Calculated properties

formula; space group; system; theory; band-edge margin for H₂ production at pH 7 with the DD-RSH-CAM functional [eV]; OER driving force of valence-band holes (DD-RSH-CAM, pH 7) [eV]; lesser of the H₂ and O₂ evolution margins in neutral water calculated with DD-RSH-CAM [eV]
Ir₂WO₆; No. 33; (1 1 0) surface, against: water; band alignment in DD-RSH-CAM (as a correction to r2SCAN); -0.53; 0.49; -0.53